First-principles data

r2SCAN+rVV10 predicts that the reaction Si-O + H2S → Si-SH + H-O of one molecule with one Si-O bond in amorphous SiO$_{2}$ with one OH group per six Si atoms (Si$_{36}$O$_{75}$H$_{6}$ model) (at one 1.61 Å bond picked for a low transition state, with the attacked Si bonded to 4 O, and the leaving O to 2 Si at an angle of 140° to the bond) (remark: this method missed its lab check on reaction energies; the glass is a bond-switching model) has a reaction energy (from the free gas and the empty glass, negative if favourable) of 0.63 eV.
r2SCAN+rVV10//rev-vdW-DF2 gives SiH$_{4}$* → SiH$_{3}$* + H* on Br-precovered, Si-terminated tetragonal MoSi$_{2}$(112) (6.5 Br/nm²) (1.24 nm² cell) (remark: not checked against measurements; the surface itself rearranges; the layer rearranges into a higher form than its reference, and a lower one may exist; the layer has a lower arrangement that the search missed) a reaction energy (each species adsorbed separately) of -0.09 eV.
rev-vdW-DF2 gives the reaction Ni(tmeda)Cl* + Al(C2H5)3Cl* → Ni(tmeda)(C2H5)Cl* + Al(C2H5)2Cl* on Al-terminated NiAl(100) (tmeda: tetramethylethylenediamine) (remark: this method puts whole depositions too far uphill; a bond is so stretched that an adsorbate may be little more than its pieces; a pose with a barely broken bond is lower) a reaction energy (each species adsorbed separately) of 1.70 eV.
r2SCAN+rVV10//rev-vdW-DF2 predicts that Al(CH$_{3}$)$_{3}$* → Al(CH$_{3}$)$_{2}$* + CH$_{3}$* on RuAl(100) with Al termination and a PF$_{3}$ precoverage of 1.9 per nm² (1.07 nm² cell) (remark: this method puts whole depositions too far uphill; an adsorbed state may be short-lived) has a reaction energy (each species adsorbed separately) of 0.51 eV.
rev-vdW-DF2 predicts that CH$_{3}$CH* dissociation to CH$_{2}$CH* + H* at the (100) surface of rhodium (remark: not checked against measurements) has a reaction energy (each species adsorbed separately) of -0.31 eV.
optB88-vdW//rev-vdW-DF2 gives the reaction Al(N(CH3)2)2(iPr-amd)* → Al(N(CH3)2)(iPr-amd)* + N(CH3)2* on Al/Cu-terminated η2-CuAl(001) (axes b < c < a) (iPr-amd: N,N'-diisopropylacetamidinate) (remark: this method puts whole depositions too far uphill) a reaction energy (each species adsorbed separately) of -0.10 eV.
rev-vdW-DF2 predicts that the reaction Al(acac)(CH3)2* → Al(acac)(CH3)* + CH3* on Al-terminated Ni2Al3(10-11) (acac: acetylacetonate) (remark: this method puts whole depositions too far uphill) has a reaction energy (each species adsorbed separately) of -0.31 eV.
rev-vdW-DF2 gives the elementary step HCHO* → CH$_{2}$* + O* on O-covered Ru(0001) with 11.8 preadsorbed O atoms per nm² (1.02 nm² cell) (remark: not checked against measurements) a reaction energy (each species adsorbed separately) of 0.04 eV.